## ZnAsP (C2), on the lattice of HgAsP
PBEsol results
mean nearest-neighbour (NN) spacing: 2.486 angstrom
mean Zn-site bond distance (CN = 7): 2.995 angstrom

## alpha-cristobalite germanium(IV) oxide (P41212), uniaxial strain ε = -2.4% along [110]
r²SCAN results
electron effective mass m*: 0.44 m0